Calculated properties

Task: estimate the DFT-LDA result for SnSeTe (P3m1) (on the lattice of PtSeTe).
Answer: D(E) averaged from about 0.2 eV below to about 0.2 eV above E_F 0.367 states/eV per atom

Q: What does PBE+D3(BJ) give for orthorhombic ZnSiN2 (Pna21)?
A: The conduction-band effective mass is 0.34 m0.

Task: estimate the PBE+D3(BJ) result for GdOBr (#129) (-1% biaxial strain in the (001) plane).
Answer: volume per atom 20 Å³/atom

Q: What does DFT-LDA give for BiMnO3 (#161)?
A: The net spin moment is 0.8 Bohr magnetons per atom.
Experimentally, BiMnO3 (phase not stated) has a saturation moment per atom of 0.72 μB (polycrystal, bulk).

Q: What does DFT-LDA give for InScO3 (#155)?
A: The hole effective mass (harmonic mean over directions) is 1.329 m0.

Q: What does r²SCAN give for Pd3Al7 (Im-3m)?
A: The heat of formation is -0.6 eV per atom.

Q: What does PET-OMat-S (machine-learned potential) give for YBiCr2O6 (#146)?
A: The c44 is 65.66 GPa.

Q: What does MACE-MPA-0+D3(BJ) (machine-learned potential) give for SnZnGe2N4 (#8)?
A: The volume per atom is 13 Å³/atom.

Task: estimate the PBE0@PBE result for Pb8S2Se3Te3 (#6).
Answer: computed direct band gap 1.986 eV

Q: What does optB88-vdW give for Ru9Pt (#187) (at 3 GPa)?
A: The D(E) averaged from about 0.2 eV below to about 0.2 eV above E_F is 0.882 states/eV per atom.

Task: estimate the SCC-DFTB (tight binding) result for Ag (#225) (+3.6% uniaxial strain along [110], other dimensions held).
Answer: energy relative to the unstrained structure 10.29 meV/atom and uniaxial stress σ (positive in tension) 4.610 GPa

Q: What does GGA-PBEsol give for LaTi2TaO8 (I-4m2)?
A: The heat of formation is -3.1 eV per atom.

Q: What does r²SCAN give for ordered Sn0.3Si0.7 (#119) (+1.5% uniaxial strain along [001])?
A: The lattice constant a is 4.040 Å, the unit-cell parameter c is 29.58 Å, the crystallographic density D_x is 3.802 g/cm^3, the nearest-neighbor distance averaged over all atoms is 2.474 Å, the shortest Si–neighbor distance in the first coordination shell is 2.407 Å and the longest Si–X distance (X = first-shell neighbor) is 2.567 Å.

Q: What does PW91 give for antifluorite Mg2Pb (-1.5% uniaxial strain along [001])?
A: The D(E) averaged from about 0.2 eV below to about 0.2 eV above E_F is 0.090 states/eV per atom, the energy relative to the unstrained structure is 0.855 meV/atom and the uniaxial stress σ (positive in tension) is -0.697 GPa.

Q: What does r²SCAN give for ordered In0.5Al0.5N (#8) (+2.4% uniaxial strain along [010])?
A: The conduction-band effective mass is 0.19 m0.

Q: What does rigid-ion Morse (force field) give for Ba2ZrTiO6 (#38) (-2% biaxial strain in the (100) plane) (remark: doubtful)?
A: The energy relative to the unstrained structure is 12.33 meV/atom and the mean biaxial stress (tension positive) is -7.439 GPa.